First-principles data

rutile GeO2 (P42/mnm), +1.8% shear strain between [001] and [100] by LDA => polarization-averaged long-wavelength refractive index 2.078 [lab value: unstrained GeO2 (tetragonal, rutile, P42/mnm): refractive index = 2.05]
ordered Ga₀.₅Al₀.₅N (P4/mmm, no. 123) by PBEsol => polarization-averaged long-wavelength refractive index 2.549, Δn (ne − no) 0.004
TiSi4C5 (I-4) by PBEsol => polarization-averaged long-wavelength refractive index 3.143
NaAlS₂ (R3m, no. 160) by PBEsol => polarization-averaged long-wavelength refractive index 2.303, Δn (ne − no) -0.264
ordered Cs₀.₅K₁.₅S (P4̄m2, no. 115) by PBEsol => polarization-averaged long-wavelength refractive index 1.822, Δn (ne − no) 0.004
Ba₄SbI₄Cl (Immm, no. 71) by PBEsol (remark: doubtful) => polarization-averaged long-wavelength refractive index 2.205
AgBSe₂ (Cc, no. 9), at 4 GPa by r2SCAN => polarization-averaged long-wavelength refractive index 2.818
KLiMgS2 (I-4m2) by PBEsol => polarization-averaged long-wavelength refractive index 1.955, Δn (ne − no) -0.078
GaAlB2N4 (Pm) by PBEsol => polarization-averaged long-wavelength refractive index 2.268
Ca₂AgO₆I (R3, no. 146), under uniaxial strain of +3% in the [11̄00] direction by r2SCAN => polarization-averaged long-wavelength refractive index 1.942
ordered Cs₀.₅Rb₀.₅MgP (P4mm, no. 99) by PBEsol => polarization-averaged long-wavelength refractive index 2.557
BiGaO₃ (Cm, no. 8), at 12 GPa by r2SCAN => polarization-averaged long-wavelength refractive index 2.351